Computed values

formula, space group, system, method, remark, result
near-interface N dangling bond back-bonded to two Si for Si₂N₂O on Si(001), -, "0.9 Å into the amorphous Si2N2O from interface 1, total charge 0, reaction: N• + H2 → N-H + H", r2SCAN+rVV10, "one path at one site in one model; the released atom ends up bonded, not free; an end point may not be fully relaxed; more than one step, with one saddle converged; the path dips below its start; not checked against measurements", forward activation energy 1.06 eV
alpha-quartz silicon(IV) oxide, -, "Oᵢ, charge -1, spin 1/2, about C1 symmetry, nucleus: O with 2 Si at 1.60 Å, 2.73 Å from the atom with the most spin", PBEsol on HSE06 geometries, -, isotropic ¹⁷O hyperfine constant A_iso -7.76 MHz; electron–nuclear dipolar coupling constant T for ¹⁷O (A∥ = A_iso + 2T) -2.28 MHz; ¹⁷O quadrupolar coupling constant C_Q -5.35 MHz; Voronoi spin population of the atom 0.014 electrons
gaseous Hf(OMe)4(PH3), -, name: tetramethoxo(phosphine)hafnium, ωB97M-V without VV10//ωB97X-D3(BJ), not checked against measurements, mean electronic polarisability at zero frequency 20.9 Å3
rutile TiO2, -, "(100) film at +2% biaxial strain, space group Pnn2, the ideal rutile cell's axes", r2SCAN+rVV10, not checked against measurements; functionals disagree on how polar it is; undoped rutile TiO2 comes out much too soft, mean Ti polar displacement ⟨u_a⟩ 0.000 angstrom; mean Ti polar displacement along the b axis 0.000 angstrom; average polar shift of Ti in the c direction 0.077 angstrom
Si-doped polar orthorhombic (Pca2_1) Hf₀.₅Zr₀.₅O₂ with Si on 6.25% of the cation sites and uncompensated vacancies on 3.12% of the O sites, -, "no applied stress, random alloy modelled by one Hf₁₅Zr₁₅Si₂O₆₂ SQS, single-domain, axis convention: 1 the longest axis, 3 parallel to P on the fluorite-referenced branch", DFT (PBEsol), not checked against measurements; the polar phase is strongly distorted, e31 -1.22 C/m2; e32 -1.12 C/m2; e15 -0.14 C/m2; e24 0.81 C/m2
moly disilicide (MoSi₂), -, "crystal surface cut parallel to the (4 3 1̄) plane, C11b structure, unreconstructed, vicinal to (110), second lowest-energy edge termination in PBEsol at midway chemical potentials, whose least coordinated atom is Si with 5 neighbours, with 1 more Si atom per period than the crystal and its terraces would have", RPBE on rescaled PBEsol geometries, not checked against measurements, surface energy (chemical potentials midway between the pure elements' limits) 2.17 J m-2
L12 scandium trialuminide, -, "(110)-oriented single crystal, current in the (110) plane at 90° to [001], completely diffuse boundary scattering at the surfaces", r2SCAN + a Boltzmann size-effect model, not checked against measurements; its bulk resistivity comes from a calculation that missed its lab check, "295 K resistivity of a square nanowire, 5 nm × 5 nm cross-section 27.3 μΩ cm; 295 K resistivity of a square nanowire, 10 nm × 10 nm cross-section 17.1 μΩ cm; 295 K resistivity of a square nanowire, 20 nm × 20 nm cross-section 11.8 μΩ cm"
"unsupported c-ZrO₂(111) film (P4̄3m, 5 cation layers)", -, "unpassivated, symmetry enforced", r2SCAN+rVV10, not checked against measurements; keeps its phase only while its symmetry is held, "effective coordination number (ECN) in cation layer 1, counting from the face with higher E_vac 6.5; effective coordination number (ECN) in cation layer 2, counting from the face with higher E_vac 7.3; effective coordination number (ECN) in cation layer 3, counting from the face with higher E_vac 7.3; effective coordination number (ECN) in cation layer 4, counting from the face with higher E_vac 7.4; effective coordination number (ECN) in cation layer 5, counting from the face with higher E_vac 6.4"
β-phase Si₃N₄(0001) covered by 6.0 OH and 6.0 NH per nm², -, "reaction OH* + BuSH → SBu* + H2O (BuSH = butanethiol), 1.50 nm² supercell, gas pressure 10 Pa", transition-state theory on optB88-vdW//r2SCAN+rVV10, r2SCAN+rVV10 missed its lab check on sticking probabilities; the slab has a lower form, "Arrhenius E_a of the reaction from the adsorbed state at 250 °C 2.37 eV; log10 of the forward rate constant from the adsorbed state (s⁻¹) at 250 °C -11.7; log10(k_rev/s⁻¹) at 250 °C -2.2; base-10 logarithm of the reactive sticking coefficient, 250 °C -22.9"
gas-phase ion-pair formation e⁻ + AlMe(iPr) → Al(iPr)⁺ + CH3⁻ + e⁻, -, -, ωB97M-V//ωB97X-D3(BJ), not checked against measurements, minimum energy thermochemically required for the reaction at 0 K 8.89 eV
dissociation of aqueous [PdCl₂(H₂O)₂] into H⁺ and [PdCl₂(OH)(H₂O)]⁻, -, -, ωB97M-V/SMD//B3LYP-D4 with no outer waters and a literature proton hydration energy, this method missed its lab check; the method's mean absolute error on like measurements is 4.1 log units, pK_a at 25 °C 5.0; standard-state reaction Gibbs free energy (25 °C) 28.5 kJ/mol
gaseous TaF5(SMe2), -, name: (dimethyl sulfide)pentafluorotantalum, r2SCAN-D4//ωB97X-D3(BJ), not checked against measurements, ionization energy without geometry relaxation 10.27 eV; IE_ad (cation made up of loosely associated fragments) 9.02 eV; EA_ad 0.57 eV; vertical detachment energy (VDE) of the anion 1.28 eV
AlH2(iPr-amd) adsorbed on Co(0001), -, "iPr-amd: N,N'-diisopropylacetamidinate", detailed balance with unit sticking on rev-vdW-DF2, this method missed its lab check on binding energies, log10 of the rate constant for desorption in s⁻¹ at 200 °C -2.6; log10 of the rate constant for desorption in s⁻¹ at 300 °C 1.3; log10 of the rate constant for desorption in s⁻¹ at 400 °C 4.0
homogeneous gas-phase silylation step HfI₄ + SiH₄ → Hf(SiH₃)I₃ + HI, -, -, transition-state theory with Eckart tunneling on ωB97M-V//ωB97X-D3(BJ), not checked against measurements, base-10 logarithm of the high-pressure-limit probability of reaction per collision at 100 °C -30.8; base-10 logarithm of the high-pressure-limit probability of reaction per collision at 200 °C -24.9; base-10 logarithm of the high-pressure-limit probability of reaction per collision at 300 °C -21.0; base-10 logarithm of the high-pressure-limit probability of reaction per collision at 400 °C -18.2
molybdenite (moly disulfide), P6₃/mmc, "Na_Mo, each chemical potential set to the energy per atom of the pure element", HSE06 hybrid DFT, a hybrid suits this metal reservoir poorly; not checked against measurements, "defect formation energy E^f for a mid-gap Fermi level 5.62 eV; most stable charge state with the Fermi level at midgap -1 e; formation energy (charge 0, Fermi level at VBM) 6.22 eV; formation energy (charge -1, Fermi level at VBM) 6.34 eV"
"CH₃C(CH₂)N* on NiSi(010) (Ni/Si termination, cell with b < a < c)", -, -, RPBE//rev-vdW-DF2, the same calculation in rev-vdW-DF2 missed its lab check, "E_form (ref. CH₄(g), NH₃(g), H₂(g)) 3.25 eV"